DFT results

| compound | space group | functional | result |
|---|---|---|---|
| Pd$_{3}$Sn intermetallic | R-3m | PBEsol+DMFT | theoretical band gap E$_{g}$ 0.0 eV |
| Ba$_{4}$SrIn$_{6}$ intermetallic | P-6m2 | r²SCAN | DOS near E$_{F}$ (about ±0.4 eV) 0.651 states/eV per atom |